V_O with added F near the a-Al$_2$O$_3$/a-InGaZnO$_4$ interface, d$_{int}$ = 2.0 Å (in a-Al$_2$O$_3$, from interface #2) by HSE (remark: one site in one model; a lower structure may be missing; not checked against measurements) => binding energy (positive if bound) relative to interstitial F 4.2 Å into the amorphous Al2O3 (Fermi level at the VBM of amorphous InGaZnO4) 1.59 eV, binding energy (positive if bound) relative to interstitial F 4.2 Å into the amorphous Al2O3 (Fermi level at mid-gap of amorphous InGaZnO4) 1.59 eV, binding energy (positive if bound) relative to interstitial F 4.2 Å into the amorphous Al2O3 (Fermi level at the CBM of amorphous InGaZnO4) 1.59 eV